Computed values

| formula | space group | case | functional | average volume per atom [Å^3/atom] |
|---|---|---|---|---|
| Sn2SrCs2SeS3 | Cm | - | GGA-PBEsol | 32 |
| V6Pb2BaO18 | C2 | - | MACE-MPA-0 (machine-learned potential) | 16 |
| Hg2CdMgTe4 | P3m1 | - | r2SCAN-L | 35 |
| ordered Sr0.5Ca0.5F2 | P4/mmm | - | PET-MAD-S 1.6+D3(BJ) (machine-learned potential) | 15 |
| B2NP | P-4m2 | biaxially strained by +3% in the (110) plane | r²SCAN | 9 |
| Ta2Mo5 | I4/mmm | - | HISS | 16 |
| Ti4SiC2Sb | P-6m2 | - | SevenNet-l3i5 (machine-learned potential) | 14 |
| Mg2PtAl | P63/mmc | - | r2SCAN+D3(BJ)-ATM | 17 |